DFT results

tetragonal In2Ga2Al3Sb7 (I-4m2, No. 119) was studied in r2SCAN, where its average electron effective mass equals 0.06 m_e.